Crystal  Symmetry  System  Functional  Remark  Result
CaZrSi2O7  C2  Si-site Al  r2SCAN with HSE06 band edges  -  E(0/−1) - E_VBM 1.24 eV; E_CBM - E(0/−1) 5.36 eV
Lu3Al5O12  Ia-3d  interstitial Al  r2SCAN with HSE06 band edges  further charges may be stable  zero-phonon line energy E_ZPL for capture of a hole by the defect with charge +2 4.94 eV; dFC (hole capture, initial charge state +2) 2.17 eV; average phonon energy for hole capture in charge state +2 55 meV; classical barrier for nonradiative hole capture in charge state +2 0.89 eV; photoluminescence peak energy for radiative recombination of a valence-band hole with the defect in charge state +2 2.77 eV; free-to-bound emission linewidth at 300 K (hole capture in charge state +2) 0.92 eV
CaAlSiO4F  C2/c  Si-site B  r2SCAN with HSE06 band edges  further charges may be stable  unpaired-spin count for q = 0 1; unpaired-spin count for q = -1 0.00
CaF2  Fm-3m  vacancy of Ca next to interstitial F  PBE0  the host may rearrange around v_Ca–F_i(+2); the host may rearrange around v_Ca–F_i(+1)  E(+2/+1) - E_VBM 0.96 eV
Hg3CdSe4  Pmn21  (010) surface, ending in Hg2Se2 over HgCdSe2  r2SCAN+rVV10  -  half the trace of the surface stress tensor (tensile positive) 0.4 N/m
(100) Rb2ZrMo3O12 surface  C2/c  terminated by O over O and Rb, from the bulk band edges  HSE06 hybrid DFT  -  electron affinity 3.1 eV
Ga4SiO8  C2/m  interstitial H, in the growth regime where the defect forms most readily  r2SCAN with HSE06 band edges  further charges may be stable  charge-state +1 formation energy (EF at the VB maximum) -1.71 eV; charge-state -1 formation energy (EF at the VB maximum) 5.45 eV
monoclinic hafnium oxide  -  Hf-site Lu neighboring O-site S  HSE06 hybrid DFT  the host may rearrange around Lu_Hf–S_O(+5); Lu_Hf–S_O(+5) may not be converged; a level of Lu_Hf–S_O may be missing  metastable E(+5/+4) - E_VBM 2.06 eV; metastable E_CBM - E(+5/+4) 3.62 eV
(001) Cs2RbFe(CN)6 surface  P21/c  terminated by N (out of CsN) over Cs (out of CsN) and C, from the bulk band edges  HSE06 hybrid DFT  -  valence band maximum below the vacuum level 6.8 eV
SrRuO4  I41/a  (101) surface, ending in O over O, Ru and O  r2SCAN meta-GGA  -  outward displacement of the outermost O atoms relative to the slab centre -0.04 Å
Cu2CdGeTeS3  Cm  interstitial H  r2SCAN with HSE06 band edges  -  E(+1/0) - E_VBM 0.86 eV; E_CBM - E(+1/0) 0.34 eV
CaMg2Au  Cmcm  dilute-limit Sn incorporation  r2SCAN meta-GGA  it replaces Au; with a chemical potential of -1.71 eV for the replaced atom  solution enthalpy referenced to the pure solute element -0.98 eV